With SevenNet-l3i5 (machine-learned potential), we obtain for a neutral N vacancy (next to 1 Al, 2 Ga and 1 Sc) in Sc2GaAlN4 [Pm] (32-atom cell, from the pure elements) an E_form of 3.49 eV.

Calculations on substitutional gallium on the zinc site in La3Pt4Zn4 [C2/m] (substituted fraction x = 1/12) with HSEsol yield an electronic density of states near the Fermi level (within about 0.4 eV) of 0.425 states/eV per atom.

Calculations on substitutional lithium on the silver site (site 2 of 2) in AgCdKSe2 [P-1] (substituted fraction x = 1/6) with r2SCAN (remark: doubtful: it includes the strain energy of another functional's geometry) yield an energy of substitution of -1.46 eV.

With r2SCAN, we obtain for AsMoNb5P7Ta2 [P1] (distant pair) a minimum distance between the two molybdenum atoms of 6.098 Å.